[r2SCAN on HSE06 geometries] 4H-SiC, interstitial Pt, 4H polytype, charge -1, spin 1/2, about C1 symmetry: summed spin population Σρ(C) = 0.39 electrons, summed spin population Σρ(Pt) = 0.00 electrons, summed spin population Σρ(Si) = 0.61 electrons